## Cd1 Ge6 Te7 (Cm)
r2SCAN+rVV10 results
volume: 27.2 Å³/atom

## Co1 Ni5 Si2 (P4/mmm)
r²SCAN results
volume: 10.4 Å³/atom